DFT results

r2SCAN gives a neutral La-site vacancy (V(La)) (site 4 of 5) in tetragonal La₁₄YAl (space group P4/mmm) (simulation box of 32 atoms) a D(E) averaged from about 0.4 eV below to about 0.4 eV above E_F of 1.442 states/eV per atom.